Simulation summary

Calculations on an O atom (bonded to 2 In and 2 Zn at 1.99 to 2.50 Å) in amorphous InGaZnO<sub>4</sub> generated with a cooling rate of 270 K/ps (sample 2, generated by quenching, no defect introduced) with LAK on r2SCAN geometries (remark: such values missed their lab check; a learned potential made the glass; the sign means little, as η is near 1) yield a quadrupole coupling C_Q of ¹⁷O of 3.18 MHz.